Simulation summary

PBEsol predicts that the epsilon-FeSi-type nickel monosilicide (001) surface (film 6.8 angstroms in thickness) has a N(E) within ~0.2 eV of E_F of 0.393 states/eV per atom.

LDA predicts that the CsNC (010) surface [Amm2, No. 38] (film 14.4 angstroms in thickness) has an EA of 1.78 eV.

PBE predicts that zinc zirconate (ZnZrO3) [C2/m, No. 12] has an orientationally averaged effective hole mass (harmonic average) of 0.889 m_0, a G_Hill of 62.62 GPa and a Young's modulus (Voigt–Reuss–Hill average) of 160.9 GPa.

r2SCAN predicts that the tetragonal cesium superoxide (001) surface [I4/mmm, No. 139] (film 10.7 angstroms in thickness) has a N(E) within ~0.2 eV of E_F of 2.260 states/eV per atom.

r2SCAN gives the neutral Ti vacancy (V_Ti) in titanium monohydride (TiH) [Fm-3m, No. 225] (54-atom supercell) a mean outward relaxation of the nearest neighbours around the defect of 0.090 Å and a max. displacement of host atoms of 0.090 Å.

MACE-MPA-0 (machine-learned potential) gives the neutral Au vacancy (V_Au) (2-fold site) in CsAuBr3 perovskite [I4/mmm, No. 139] (relative to the pure elements, supercell of 30 atoms) an E_form of 0.94 eV.

PBEsol gives the neutral O vacancy (V_O) in cristobalite silica [P41212, No. 92] (24-atom cell, Si-rich growth conditions) an E_form of 0.86 eV.

PBE predicts that Sc4AlN5 [C2/m, No. 12] has a minimum nearest-neighbour distance of 2.149 Å.